First-principles data

## orthorhombic Ir$_{5}$Pt (100) (Cmmm), 3.8 Å thin film
PBEsol results
work function: 5.86 eV

## tetragonal BaPtSi$_{3}$ (100) (I4mm), 11.0 Å thin film
HSE06 results
work function: 3.58 eV

## trigonal Ti$_{3}$TaSn$_{2}$ (10$\bar{1}$0) (P$\bar{3}$m1), 12.1 Å thin film
vdW-DF-C09 results
work function: 3.97 eV

## hexagonal Pt$_{2}$Te (0001) (P6$_{3}$/mmc), 17.4 Å thin film
mBEEF results
work function: 5.07 eV

## Ba$_{2}$AuCu, (11$\bar{2}$0)-oriented film, ≈9-Å-thick layer
SCAN+rVV10 results
work function: 2.64 eV

## Au5Ag4Ge (P4/mmm), (101) surface, 11.4 Å film
HSE06 results
work function: 4.54 eV

## trigonal Ba$_{2}$Ag$_{6}$In (10$\bar{1}$1) (P$\bar{3}$m1), 8.2 Å thin film
BLYP results
work function: 2.59 eV

## CoPd3 (P4/mmm), (110) surface, 7.6 Å film
HSE12s results
work function: 4.75 eV

## trigonal Nb$_{3}$W$_{2}$Mo$_{4}$ (10$\bar{1}$0) (P$\bar{3}$m1), 11.7 Å thin film
HSE06 results
work function: 3.91 eV

## Hf$_{3}$TiS$_{3}$Se$_{5}$, Sb on the Se site (Sb$_{Se}$) (site 1 of 5) in a sheet, site fraction 1/15
vdW-DF-cx results
remark: doubtful
work function: 5.63 eV

## rhombohedral AuBi$_{2}$Sb (10$\bar{1}$0) (R$\bar{3}$m), 3.7 Å thin film
r2SCAN results
work function: 4.39 eV

## hexagonal Ca$_{2}$Cu$_{3}$Ge (10$\bar{1}$0) (P6$_{3}$/mmc), 9.2 Å thin film
r2SCAN results
work function: 2.63 eV

## orthorhombic CaPtSi (010) (Pnma), 8.7 Å thin film
HSE06 results
work function: 3.48 eV

## tetragonal Hf$_{3}$RuCu$_{2}$ (110) (P4/mmm), 9.1 Å thin film
PBEsol results
work function: 4.17 eV

## tetragonal Ti$_{4}$MoIr$_{3}$ (100) (I4/mmm), 4.4 Å thin film
HSE06 results
work function: 4.32 eV

## tetragonal CaMg$_{2}$Cu$_{2}$ (100) (I4/mmm), 8.3 Å thin film
HSE06 results
work function: 3.57 eV

## YGe (Pnma), (100) surface, 15.8 Å film
r2SCAN results
work function: 2.34 eV

## Hf2Ru (P4/mmm), (110) surface, 9.1 Å film
vdW-DF3-opt1 results
work function: 4.32 eV

## Zr2TiSe6, neutral Ti-on-Zr antisite in a sheet, 36-atom cell
PBEsol results
work function: 5.33 eV

## ZrNbAlC (P-6m2), (11-20) surface, 7.9 Å film
SOGGA results
work function: 3.23 eV

## cubic MgRh$_{2}$Si (110) (Fm$\bar{3}$m), 8.4 Å thin film
r2SCAN+D3(BJ) results
work function: 4.38 eV

## tetragonal MoAl$_{4}$ (100) (I4/m), 6.5 Å thin film
r2SCAN results
work function: 4.69 eV

## CaZr$_{5}$N$_{6}$, (010)-oriented film, approximately 15 Å thick, {110} in cubic notation
r2SCAN results
work function: 2.61 eV

## tetragonal CuInSn (100) (P4/nmm), 4.5 Å thin film
N12 results
work function: 3.79 eV